{"compound": "interstitial oxygen close to the interface of a-HfO2 on 1L WS2", "system": "0.1 Å into the monolayer WS2 from interface 1, bonded to 1 S at charge 0, bonded to 1 H + 1 Hf at charge -2", "method": "r2SCAN+rVV10", "remark": "one site in one model; shallow levels aren't counted; the defect moves or rebonds away from this site", "stable charge with the Fermi level at the VBM of monolayer WS2 [e]": 0.00, "stable charge with the Fermi level at the CBM of monolayer WS2 [e]": -2}